First-principles data

According to PBEsol on HSE06 geometries, Hf on La's site next to Hf on La's site in hexagonal La2O3 (P-3m1) (charge +1, spin 1/2, about C1 symmetry, nucleus: Hf with 5 O at 2.02 to 2.12 Å, part of the defect and with the most spin) (remark: this charge is never the stable one; the isotropic part lacks core polarization) has an A_iso(¹⁷⁷Hf) of 12.6 MHz and a ¹⁷⁷Hf anisotropic hyperfine parameter b (A∥ = a + 2b) of 5.04 MHz.
According to r²SCAN on HSE06 geometries, a calcium-on-hafnium substitution adjacent to lithium at an interstitial site in monoclinic hafnium(IV) oxide (charge 0, spin 1/2, about C1 symmetry, nucleus: Hf with 7 O at 2.05 to 2.24 Å, 2.12 Å from the atom with the most spin) (remark: this charge is never the stable one; the isotropic part lacks core polarization) has an A_iso(¹⁷⁷Hf) of -15.3 MHz and a ¹⁷⁷Hf anisotropic hyperfine parameter b (A∥ = a + 2b) of -0.51 MHz.
At the LC-ωPBE-D3(BJ)/SMD//B3LYP-D4 level, the aqueous cleavage of the Si-N bond of SiF3-NHSi(OH)3 (a cluster model of silicon nitride) by water (helped by H3PO4) (3 further explicit waters, etchant at 1 mol/L, associative path) (remark: this method missed its lab check) shows a relative Gibbs energy of intermediate 3 (adduct, 25 °C, separated reactants = 0) of -42.6 kJ mol⁻¹, a G(INT4, adduct) − G(separated reactants) at 25 °C of -28.2 kJ mol⁻¹, a relative Gibbs energy of intermediate 5 (adduct, 25 °C, separated reactants = 0) of 16.6 kJ mol⁻¹, a free energy of the sixth transition state (Si-O bond breaking) relative to the isolated reactants at 25 °C of 24.1 kJ mol⁻¹, a ΔG(isolated reactants → adduct IM6) at 25 °C of -17.2 kJ mol⁻¹ and a relative Gibbs energy of transition state 7 (separated reactants = 0), Si–N bond cleavage, 25 °C of -1.5 kJ mol⁻¹.
At the DFT (r2SCAN) level, Nb dopant on the Si lattice site at the Shockley partial with 30° between its line and Burgers vector in elemental silicon (Fd3̄m) (Burgers vector 1/6⟨112⟩, line along ⟨110⟩, glide plane (111), core structure: glide set, with its core atoms paired along the line, one defect per 15.4 Å of line) (remark: this method missed its lab check) shows a dislocation binding energy of the defect with charge 0, positive if attractive of 1.27 eV, a dislocation binding energy of the defect with charge +1, positive if attractive of 1.37 eV and a dislocation binding energy of the defect with charge -1, positive if attractive of 0.94 eV.
At the DFT (r2SCAN) level, diffusion of the pair of substitutional Cu and a vacancy on Ta sites along the (10-13) twin boundary in WC-type TaN (remark: not checked against measurements; not relaxed in its magnetic state) shows a lowest activation energy for migration along the boundary minus that in the bulk of -0.59 eV and a migration barrier in the easiest direction minus the bulk's, plus the segregation energy of -3.73 eV.
According to r²SCAN-D4//ωB97X-D3(BJ), the reaction of In(CH₃)₃ with PH₃ to form In(CH₃)₂(PH₂) and CH₄ in the gas phase has a 298 K reaction enthalpy of -84.2 kJ mol⁻¹.
At the DD-PBE0 on HSE06 geometries level, a magnesium-on-boron substitution adjacent to a magnesium-on-boron substitution in zinc-blende boron nitride (charge -1, spin 1/2, about C2v symmetry, nucleus: N with 4 B at 1.54 to 1.58 Å, 2.37 Å from the atom with the most spin, mean of 4 alike) shows an a_iso(¹⁴N) of 3.91 MHz, a ¹⁴N anisotropic hyperfine constant b (A∥ = a + 2b) of 2.45 MHz, a quadrupolar coupling constant CQ for nitrogen-14 of 0.42 MHz and a net unpaired spin inside the atomic Voronoi polyhedron of 0.036 electrons.
According to HSE06-D3(BJ)//r²SCAN+rVV10, the reaction ZrI* + F* + SiI4(g) → ZrI2* + SiFI3(g) at a top Zr atom (originally bonded to 6 F) on ZrF₄ (β polymorph), (1̄11) surface (1.80 nm² supercell) (remark: not checked against measurements) has a ligand uptake energy (negative = exothermic) of 0.16 eV.
At the LAK on r²SCAN geometries level, an O atom (bonded to 4 Zn; 3.31 Å from the defect) at an O vacancy (charge 0; the missing O was bonded to 5 Zn; nearest metals Zn at 1.7 Å, Zn at 1.8 Å, Zn at 2.0 Å, Zn at 2.1 Å and Zn at 2.5 Å) in amorphous In-Zn mixed oxide with a molar In-to-Zn ratio of 1:2 (remark: such values missed their lab check; a learned potential made the glass; it may ionize in a larger cell) shows a ¹⁷O quadrupolar coupling constant C_Q of 2.39 MHz.
According to RPBE + harmonic transition-state theory on rescaled rev-vdW-DF2 geometries and vibrations, B diffusion into the Nb(110) surface (1.6 B/nm², most stable surface site → most stable subsurface site within the top 2.15 Å) (remark: not checked against measurements) has a decadic logarithm of the 200 °C rate coefficient in s⁻¹ of 5.7, a decadic logarithm of the 300 °C rate coefficient in s⁻¹ of 6.9 and a decadic logarithm of the 400 °C rate coefficient in s⁻¹ of 7.8.
At the r²SCAN on r²SCAN+rVV10 geometries level, a surface Ru atom (bonded to 9 Ru, and to C of the adsorbate; 1.2 Å below the adsorbate-free surface's top heavy atom; one of 2 alike) beside intact adsorbed NiCp2 on (2×2)-O/Ru(0001) (0.25 ML, hcp hollow) (adsorbed at a surface density of 0.99 × 10¹⁴ per cm²) (remark: partly dissociated, with a bond stretched by over 18%) shows a ground-state q_Bader(Ru) of 0.11 e and a QTAIM charge of Ru in the presence of the core hole, including the hole's charge of -0.20 e.
According to DFT (r2SCAN), an In atom (bonded to 5 O; to 6 O without the defect; 3.04 Å from the defect) at interstitial H (charge -1; as a hydroxyl; nearest metals Ga at 2.7 Å, Zn at 2.7 Å, In at 2.8 Å, In at 3.0 Å and In at 3.2 Å) in amorphous In-Ga-Zn oxide (In:Ga:Zn = 10:1:1) (remark: such values missed their lab check, which had only other elements; a learned potential made the glass; it may ionize in a larger cell; metals trap two of the electrons, and in HSE06 such forms are almost never as stable as charge +1; includes a lasting rearrangement of the glass; the sign means little, as η is near 1) has a ¹¹⁵In quadrupole coupling C_Q (eQV_zz/h) of 182 MHz and an electric-field-gradient (EFG) asymmetry η of 0.99.